Task: estimate the HISS result for Ru replacing Zn (RuZn) in zincite (zinc monoxide) (net magnetization 5 μB (q = +1), 4 μB (q = 0)) (remark: such values missed their lab check).
Answer: vertical optical transition energy for electron ionization at q = 0 1.82 eV, vertical emission energy for recombination of a valence band hole with the defect in charge state 0 1.64 eV and E_opt (vertical), hole photoionization to the valence band from charge +1 3.44 eV

Q: What does RPBE//rev-vdW-DF2 give for Mo(PF3)4 adsorbed on the Mo/N-terminated (001) surface of β-Mo2N (remark: the same calculation in rev-vdW-DF2 missed its lab check; some starts fell apart, so it may be short-lived)?
A: The E_form using solid Mo and HF, PH3 and H2 gases as references is -5.88 eV.